gaseous Mo(MeCp) (name: (methylcyclopentadienyl)molybdenum) was studied in B2GP-PLYP-D3(BJ)//ωB97X-D3(BJ), where its electronic energy of the doublet relative to the sextet equals 0.09 eV and its electronic energy of the quartet relative to the sextet equals 0.08 eV.

gaseous CoCl2(NH2)⁺ (sextet, cation of: amidodichlorocobalt) was studied in PBE0-D3(BJ)//ωB97X-D3(BJ) (remark: the doublet is spin-contaminated, so the true gap may differ much), where its electronic energy of the doublet relative to the sextet equals 0.48 eV.